Compound & Symmetry & Theory & Result \\
\hline
Heusler Ru$_{2}$TiGa & - & r2SCAN & ε$_{2}$^inter(3 eV) 29; ε$_{2}$^inter(5 eV) 12 \\
tetragonal Ta$_{2}$Ru$_{5}$AlB$_{2}$ & P4/mbm, no. 127 & r2SCAN & ε$_{2}$^inter(0.5 eV) 42; ε$_{2}$^inter(0.75 eV) 16; ε$_{2}$^inter(1 eV) 15; ε$_{2}$^inter(1.25 eV) 14; ε$_{2}$^inter(1.5 eV) 15; ε$_{2}$^inter(2 eV) 21 \\
hexagonal LaMgTl & P-62m, no. 189 & r2SCAN & ε$_{2}$^inter(0.5 eV) 25; ε$_{2}$^inter(0.75 eV) 39; ε$_{2}$^inter(1 eV) 37; ε$_{2}$^inter(1.25 eV) 38; ε$_{2}$^inter(1.5 eV) 34; ε$_{2}$^inter(2 eV) 29 \\
CuInSe2 & P3m1 & r2SCAN+rVV10 & ε$_{2}$^inter(0.5 eV) 4.5; ε$_{2}$^inter(0.75 eV) 3.0; ε$_{2}$^inter(1 eV) 1.9; ε$_{2}$^inter(1.25 eV) 2.5; ε$_{2}$^inter(1.5 eV) 2.6; ε$_{2}$^inter(2 eV) 4.6 \\
Sr2Ni3CuGe4 & P-4m2 & r2SCAN & ε$_{2}$^inter(0.5 eV) 81; ε$_{2}$^inter(0.75 eV) 47; ε$_{2}$^inter(1 eV) 28; ε$_{2}$^inter(1.25 eV) 22; ε$_{2}$^inter(1.5 eV) 15; ε$_{2}$^inter(2 eV) 9.0 \\
orthorhombic CuSn & Pnma, no. 62 & r2SCAN & ε$_{2}$^inter(0.5 eV) 101; ε$_{2}$^inter(0.75 eV) 60; ε$_{2}$^inter(1 eV) 48; ε$_{2}$^inter(1.25 eV) 44; ε$_{2}$^inter(1.5 eV) 34; ε$_{2}$^inter(2 eV) 29 \\
MgIn3Ga & P-1 & r2SCAN & ε$_{2}$^inter(3 eV) 6.9; ε$_{2}$^inter(5 eV) 1.3 \\
tetragonal Y$_{2}$Ni$_{4}$PdAs$_{3}$ & P-4m2, no. 115 & r2SCAN & ε$_{2}$^inter(3 eV) 11; ε$_{2}$^inter(5 eV) 7.7 \\